amorphous InGaZnO4 of low density (5.53 g/cm³), O atom (bonded to 4 In; 3.87 Å from the defect) at an O vacancy (charge 0; the missing O was bonded to 1 In, 2 Ga and 1 Zn; nearest metals Zn at 1.5 Å, Ga at 1.7 Å, Ga at 2.3 Å, In at 2.4 Å and Ga at 3.7 Å) by HSE06 on r²SCAN geometries (remark: such values missed their lab check; a learned potential made the glass) => ¹⁷O quadrupole coupling C_Q (eQV_zz/h) -2.94 MHz